With r2SCAN, we obtain for trigonal ThPtAs (#156) a partial DOS of Th 6d states at EF per eV and Th atom of 1.02, a partial DOS of Th 5f states at EF per eV and Th atom of 0.28, a partial DOS of Pt 5d states at EF per eV and Pt atom of 0.16, a partial DOS of As 4s states at EF per eV and As atom of 0.024 and a partial DOS of As 4p states at EF per eV and As atom of 0.11.
Calculations on cubic RhIr7 (#225) with r2SCAN yield a partial DOS of Rh 4d states at EF per eV and Rh atom of 0.94 and a partial DOS of Ir 5d states at EF per eV and Ir atom of 0.87.
Calculations on hexagonal ScZrAu2Ga2 (#187) with r2SCAN yield a partial DOS of Sc 3d states at EF per eV and Sc atom of 1.17, a partial DOS of Zr 4d states at EF per eV and Zr atom of 1.29, a partial DOS of Au 5d states at EF per eV and Au atom of 0.096, a partial DOS of Ga 4s states at EF per eV and Ga atom of 0.036 and a partial DOS of Ga 4p states at EF per eV and Ga atom of 0.28.
With r2SCAN, we obtain for Hf2AlSn (P21/m) a partial DOS of Hf 5d states at EF per eV and Hf atom of 0.73, a partial DOS of Al 3p states at EF per eV and Al atom of 0.098, a partial DOS of Sn 5s states at EF per eV and Sn atom of 0.007 and a partial DOS of Sn 5p states at EF per eV and Sn atom of 0.086.
With r2SCAN, we obtain for La5Al2As (I4/mcm) a partial DOS of La 5d states at EF per eV and La atom of 1.04, a partial DOS of La 4f states at EF per eV and La atom of 0.11, a partial DOS of Al 3p states at EF per eV and Al atom of 0.33, a partial DOS of As 4s states at EF per eV and As atom of 0.008 and a partial DOS of As 4p states at EF per eV and As atom of 0.092.
With r2SCAN, we obtain for tetragonal LaCo2Ge2 (#129) a partial DOS of La 5d states at EF per eV and La atom of 0.69, a partial DOS of La 4f states at EF per eV and La atom of 0.089, a partial DOS of Co 3d states at EF per eV and Co atom of 0.92, a partial DOS of Ge 4s states at EF per eV and Ge atom of 0.034 and a partial DOS of Ge 4p states at EF per eV and Ge atom of 0.36.
Calculations on rhombohedral Co2PtSn4 (#166) with r2SCAN yield a partial DOS of Co 3d states at EF per eV and Co atom of 1.01, a partial DOS of Pt 5d states at EF per eV and Pt atom of 0.26, a partial DOS of Sn 5s states at EF per eV and Sn atom of 0.047 and a partial DOS of Sn 5p states at EF per eV and Sn atom of 0.24.
Calculations on monoclinic Ca2YMgSe4 (#10) with r2SCAN yield a partial DOS of Ca 3d states at EF per eV and Ca atom of 0.31, a partial DOS of Y 4d states at EF per eV and Y atom of 1.11 and a partial DOS of Se 4p states at EF per eV and Se atom of 0.035.
With r2SCAN, we obtain for hexagonal KPb2 (#194) a partial DOS of Pb 6s states at EF per eV and Pb atom of 0.052 and a partial DOS of Pb 6p states at EF per eV and Pb atom of 0.49.
With r2SCAN, we obtain for cubic Mg17In12 (#217) a partial DOS of In 5s states at EF per eV and In atom of 0.11 and a partial DOS of In 5p states at EF per eV and In atom of 0.37.
Calculations on hexagonal HoIr3B2 (#191) with r2SCAN yield a partial DOS of Ho 5d states at EF per eV and Ho atom of 0.18, a partial DOS of Ir 5d states at EF per eV and Ir atom of 0.34 and a partial DOS of B 2p states at EF per eV and B atom of 0.13.
Calculations on orthorhombic Hf2RhIr (#59) with r2SCAN yield a partial DOS of Hf 5d states at EF per eV and Hf atom of 0.67, a partial DOS of Rh 4d states at EF per eV and Rh atom of 0.53 and a partial DOS of Ir 5d states at EF per eV and Ir atom of 0.37.
With r2SCAN, we obtain for Y2Ni5Ga4 (Fmmm) a partial DOS of Y 4d states at EF per eV and Y atom of 0.70, a partial DOS of Ni 3d states at EF per eV and Ni atom of 0.56, a partial DOS of Ga 4s states at EF per eV and Ga atom of 0.034 and a partial DOS of Ga 4p states at EF per eV and Ga atom of 0.40.
Calculations on tetragonal Zr4PtZn (#97) with r2SCAN yield a partial DOS of Zr 4d states at EF per eV and Zr atom of 1.02, a partial DOS of Pt 5d states at EF per eV and Pt atom of 0.17 and a partial DOS of Zn 3d states at EF per eV and Zn atom of 0.024.
Calculations on LaIrSn2 (Immm) with r2SCAN yield a partial DOS of La 5d states at EF per eV and La atom of 0.46, a partial DOS of La 4f states at EF per eV and La atom of 0.066, a partial DOS of Ir 5d states at EF per eV and Ir atom of 0.37, a partial DOS of Sn 5s states at EF per eV and Sn atom of 0.027 and a partial DOS of Sn 5p states at EF per eV and Sn atom of 0.24.
Calculations on tetragonal Ir5Ga4Al (#123) with r2SCAN yield a partial DOS of Ir 5d states at EF per eV and Ir atom of 0.51, a partial DOS of Ga 4s states at EF per eV and Ga atom of 0.056, a partial DOS of Ga 4p states at EF per eV and Ga atom of 0.10 and a partial DOS of Al 3p states at EF per eV and Al atom of 0.075.
Calculations on tetragonal Cu5S4 (#121) with r2SCAN yield a partial DOS of Cu 3d states at EF per eV and Cu atom of 0.52 and a partial DOS of S 3p states at EF per eV and S atom of 0.75.
Calculations on monoclinic Nb2NiSe4S2 (#12) with r2SCAN+rVV10 yield a partial DOS of Ni 3d states at EF per eV and Ni atom of 0.19, a partial DOS of Nb 4d states at EF per eV and Nb atom of 0.44, a partial DOS of Se 4p states at EF per eV and Se atom of 0.091 and a partial DOS of S 3p states at EF per eV and S atom of 0.079.
With r2SCAN, we obtain for tetragonal CaMg4Si2 (#136) a partial DOS of Ca 3d states at EF per eV and Ca atom of 0.44 and a partial DOS of Si 3p states at EF per eV and Si atom of 0.24.
With r2SCAN+rVV10, we obtain for orthorhombic Sn3SeS2 (#71) a partial DOS of Sn 5s states at EF per eV and Sn atom of 0.004, a partial DOS of Sn 5p states at EF per eV and Sn atom of 0.016, a partial DOS of Se 4p states at EF per eV and Se atom of 0.007 and a partial DOS of S 3p states at EF per eV and S atom of 0.005.
Calculations on monoclinic Sr3Mg7In4 (#12) with r2SCAN yield a partial DOS of Sr 4d states at EF per eV and Sr atom of 0.64, a partial DOS of In 5s states at EF per eV and In atom of 0.027 and a partial DOS of In 5p states at EF per eV and In atom of 0.72.
Calculations on monoclinic Y3Ni4In2 (#12) with r2SCAN yield a partial DOS of Y 4d states at EF per eV and Y atom of 0.67, a partial DOS of Ni 3d states at EF per eV and Ni atom of 0.54, a partial DOS of In 5s states at EF per eV and In atom of 0.031 and a partial DOS of In 5p states at EF per eV and In atom of 0.52.
With r2SCAN, we obtain for monoclinic HoNi2B2 (#15) a partial DOS of Ho 5d states at EF per eV and Ho atom of 0.53, a partial DOS of Ni 3d states at EF per eV and Ni atom of 0.46 and a partial DOS of B 2p states at EF per eV and B atom of 0.29.
Calculations on Zr4SiN2 (Cmcm) with r2SCAN yield a partial DOS of Zr 4d states at EF per eV and Zr atom of 0.62, a partial DOS of Si 3p states at EF per eV and Si atom of 0.086 and a partial DOS of N 2p states at EF per eV and N atom of 0.087.